DFT results

Task: estimate the r2SCAN+D3(BJ) result for beta-cristobalite SiO₂ [I-42d] (remark: doubtful: it includes the strain energy of another functional's geometry).
Answer: ΔEf -2.93 eV/atom
When SiO2 (alpha, P3121) is measured, the formation enthalpy is -910.94 kJ/mol (298 K).

Q: What does LDA give for RbLiO [P4/nmm]?
A: The ΔEf is -1.66 eV/atom.

Q: What does SevenNet-l3i5 (machine-learned potential) give for TaRhCo₂ [P4/mmm]?
A: The ΔEf is -0.34 eV/atom.

Q: What does MACE-MPA-0 (machine-learned potential) give for ZrSiC₂ [R3m]?
A: The ΔEf is 0.14 eV/atom.

Q: What does PBEsol give for ordered InSb₀.₂₅P₀.₇₅ [P-43m]?
A: The ΔEf is -0.13 eV/atom.

Task: estimate the PBEsol result for ordered Ta₀.₂₅Nb₀.₇₅RuSb [P-43m].
Answer: ΔEf -0.40 eV/atom

Q: What does PET-MAD-S 1.6 (machine-learned potential) give for NbMo₂ [I4/mmm]?
A: The ΔEf is -0.08 eV/atom.

Task: estimate the TPSS result for L21 HfCu₂Al (remark: doubtful: it includes the strain energy of another functional's geometry).
Answer: ΔEf -0.33 eV/atom

Task: estimate the r²SCAN result for Ti₂CuAl [P4/mmm].
Answer: ΔEf -0.27 eV/atom

Q: What does PBEsol give for Rh3Ni [P-6m2]?
A: The ΔEf is 0.07 eV/atom.

Task: estimate the LDA result for ZrPd₂Si₂ [I4/mmm].
Answer: ΔEf -0.87 eV/atom

Q: What does MACE-MPA-0 (machine-learned potential) give for ordered VTa₀.₅Nb₀.₅C₂ [P4/mmm]?
A: The ΔEf is -0.50 eV/atom.

Q: What does PBE give for ordered AlSb₀.₇₅P₀.₂₅ [P-43m]?
A: The ΔEf is -0.24 eV/atom.

Q: What does r²SCAN give for Ti₂TaAl₅ [P4/mmm]?
A: The ΔEf is -0.40 eV/atom.

Task: estimate the PBEsol result for MgSnO2 [P-4m2].
Answer: ΔEf -1.67 eV/atom

Task: estimate the PBEsol result for NbMo₃N₄ [P-6m2].
Answer: ΔEf -0.77 eV/atom